Simulation summary

A top Zn atom (originally bonded to 4 F and 1 O) carrying 1 acac (the surface has 1 F fewer) on fluorinated w-ZnO(10-10) (11.9 F/nm²) (simulation cell with a 1.34 nm² cross-section parallel to the surface) was studied in r2SCAN+rVV10 (remark: the surface is metastable, as it has a lower form), where its Bader charge of the Zn atom equals 1.41 e, its total Bader charge of the ligands equals -0.60 e, its displacement of the Zn atom toward the vacuum equals -0.20 Å, its shortest Zn–surface bond length equals 1.92 Å and its remaining surface coordination of the Zn atom, ligands excluded equals 3.